DFT results

CdAsP [I212121] | mBEEF | calculated energy gap: 0.77 eV
Ba5BiSbO2 [Cm] | HSE06 | calculated energy gap: 1.53 eV
D03 Fe3Ge | BEEF-vdW | calculated energy gap: 0.00 eV
Ca3ScAu4 [P4/mmm], -1.5% biaxial strain in the (001) plane | vdW-DF-cx | calculated energy gap: 0.00 eV
Zr2RuGe2 [P4/mbm], +1% strain applied along the [110] axis | PBEsol | calculated energy gap: 0.00 eV
Mg3CdPbSeTe4 [Cm] | evGW0@r²SCAN | calculated energy gap: 2.47 eV
B2 PdAl [Pm-3m], +0.5% uniaxial strain along [111] | HSE06 | calculated energy gap: 0.00 eV
PuGe [Pnma], biaxially strained by +1.5% in the (100) plane | HSE12 | calculated energy gap: 0.00 eV
MgSc2SiN4 [I-42m], in the unit cell of MgGa2SiN4 | DSH | calculated energy gap: 4.02 eV
GdLiS2 [R-3m], on the lattice of GdInS2 | PBEsol+U+SOC | calculated energy gap: 1.74 eV
TiTe3 [P4/mmm], +1% biaxial strain in the (110) plane | PBEsol+DMFT | calculated energy gap: 0.00 eV
PbCdTe2 [Amm2] | MS-PBEl | calculated energy gap: 0.00 eV
barium disilicide (BaSi2) [P4_332], biaxially strained by +1.2% in the (001) plane | evGW@r²SCAN (remark: doubtful) | calculated energy gap: 0.29 eV [measured: unstrained BaSi2 (orthorhombic): band gap 1.3 eV (polycrystal, resistivity vs temperature)]
HfW4Si3C8 [P3m1], biaxially strained by -1.5% in the (0001) plane | HSE06 | calculated energy gap: 0.00 eV
HfRhGe [Pnma] | PBEsol | calculated energy gap: 0.00 eV
KNa2VO4 [I-42m] | HSE06 | calculated energy gap: 5.63 eV